Calculated properties

## (010) Sc4CN surface in C2/m, 9.7 Å thick film
TM results
work function φ: 3.19 eV

## Mg2TiIn3S8 in R-3m, substitutional bismuth on the magnesium site, site fraction 1/4
MACE-MPA-0 (machine-learned potential) results
substitution energy E_sub: 3.10 eV

## (10-10) Y2Rh3Si surface in P63/mmc, 14.2 Å thick film
r2SCAN+SOC results
remark: doubtful: it includes the strain energy of another functional's geometry
surface energy γ: 1.75 J m-2

## Fe2Co2PtNi3 in Pmm2, neutral Co vacancy (next to 2 Co, 4 Fe, 4 Ni and 2 Pt), 32-atom cell
HSE results
total magnetic moment per cell: 49.53 Bohr magnetons
max. atomic spin moment m_s: 3.533 Bohr magnetons

## V2Ir3Al in P4/mmm, substitutional indium on the aluminum site, site fraction 1/4
r2SCAN+SOC results
electronic density of states near the Fermi level (within about 0.4 eV): 0.795 states/eV per atom

## CaPdGa2Ge in I4mm
r²SCAN results
length of lattice vector a: 4.110 Å
length of lattice vector c: 11.31 Å
mass density: 6.234 g/cm3
mean NN distance: 2.630 Å
shortest interatomic contact: 2.499 Å

## IrCo5Al2 in Amm2
r²SCAN results
electronic density of states near the Fermi level (within about 0.4 eV): 0.880 states/eV per atom
spin polarisation of the electronic states near the Fermi level: -68.92 %
max. atomic spin moment m_s: 1.809 Bohr magnetons

## RbKCa2Sb2 in P4mm, substitutional barium on the rubidium site, site fraction 1/4
GGA-PBEsol results
remark: doubtful: the moment doesn't fit the electron count, so bands are partly filled on this k-mesh
total magnetic moment per cell: 0.777 Bohr magnetons
max. atomic spin moment m_s: 0.013 Bohr magnetons

## ordered InP0.8As0.2 in C2/m
GGA-PBEsol results
electronic density of states near the Fermi level (within about 0.4 eV): 0.485 states/eV per atom

## (110) CoPt5 surface in P4/mmm, 7.7 Å thick film
LDA results
remark: doubtful: it includes the strain energy of another functional's geometry
surface energy γ: 2.75 J m-2

## SrRuPF in P4/nmm
rev-vdW-DF2 results
remark: doubtful: it includes the strain energy of another functional's geometry
E_form: -2.11 eV per atom

## Ru4Ir in R-3m, (10-11) surface, 6.9 Å film
r²SCAN results
work function φ: 4.67 eV

## (010) MgZr3Pt2PdAl2 surface in Amm2, 6.2 Å thick film
LDA results
work function φ: 3.52 eV

## Al8Ge in I4/mmm, Zn substituting for Al (next to 11 Al and 1 Ge), 1 in 24
r²SCAN results
length of lattice vector a: 8.538 Å
length of lattice vector c: 3.968 Å
average distance from the dopant site to its 12 nearest neighbors: 2.821 Å
ΔV_atom/V_atom: 0.023 %

## In5Al in Cmmm, (100) surface, 10.1 Å film
r2SCAN+SOC results
surface energy γ: 0.31 J m-2

## Ga2BAs2Sb in Imm2
GGA-PBEsol results
E_form: -0.06 eV per atom